DFT results

tetragonal PdAu$_2$Cu$_5$ intermetallic [P4/mmm, tetragonal] was studied in PET-MAD-S 1.6 (machine-learned potential), where its elastic constant C$_{44}$ equals 68.99 GPa and its Poisson's ratio ν$_H$ in the Hill approximation equals 0.338.